Computed values

Crystal  Space group  System  Theory  Result
NiTiGe  F4̄3m  at the lattice parameters of TiNiSn  PBEsol  mean nearest-neighbor separation 2.542 Å; average Ge-site bond length (4 nearest neighbors) 2.542 Å
Na₄PNBr₂  P3m1  at the lattice parameters of Na₄PNCl₂  PBE  mean nearest-neighbor separation 2.509 Å; average Br-site bond length (6 nearest neighbors) 2.934 Å